Calculated properties

compound; system; functional; remark; result
180° ferroelectric domain wall parallel to (010) in the polar orthorhombic (Pca2_1) phase of Hf₀.₁₂₅Zr₀.₈₇₅O₂; tetragonal distortion of opposite sign in the two domains, polar layers at the same height, Pbca locally, 1 random configuration, cell size 168 sites; PBEsol on r2SCAN+rVV10 geometries; not checked against measurements; "wall energy -12 mJ/m²; mean barrier for the wall to move one step, held flat (with oxygen staying in its cation tetrahedron) 483 mJ/m²"
180° ferroelectric domain wall parallel to (010) in the polar orthorhombic (Pca2_1) phase of HfO₂; with the tetragonal pattern reversed and the polar layers in register, which is locally Pbca, strained across the polar axis by 0% along a and -1.5% along b; DFT (PBEsol); not checked against measurements; "wall energy -48.6 mJ/m²; barrier for the whole wall to move one step (with oxygen crossing the cation plane) 210.7 mJ/m²; change in polarization across the wall (with oxygen crossing the cation plane) 134.6 μC/cm²"